First-principles data

* HgGaBr4 in P-1: r²SCAN+D3(BJ) electron effective mass 1.27 mₑ
* rhombohedral AcRhH6 (actinium rhodium hydride) in #166: r²SCAN electron effective mass 0.51 mₑ
* monoclinic Mg2Cd2ZnS5 (magnesium cadmium zinc sulfide) in #8: GGA-PBEsol electron effective mass 0.19 mₑ
* trigonal CsKHfF6 (cesium potassium hafnium fluoride) in #149: r²SCAN electron effective mass 0.60 mₑ
* cubic KNa2P (potassium sodium phosphide) in #225: WC electron effective mass 0.12 mₑ
* rhombohedral LiSbTe2 in #166: r²SCAN electron effective mass 0.18 mₑ
* orthorhombic Cs2TeI3Cl3 in #42: r²SCAN electron effective mass 0.48 mₑ
* rhombohedral Al5As2P3 in #160: HSE electron effective mass 0.32 mₑ
* monoclinic Sb2Se3S in #8: HSE06+D3(BJ) electron effective mass 0.22 mₑ
* hexagonal KLiTe (potassium lithium telluride) in #187: GGA-PBEsol electron effective mass 0.25 mₑ
* monoclinic MgCd2ZnS4 (magnesium cadmium zinc sulfide) in #6: r²SCAN electron effective mass 0.20 mₑ
* In2Ga2BN5 in I-4m2: LAK electron effective mass 0.17 mₑ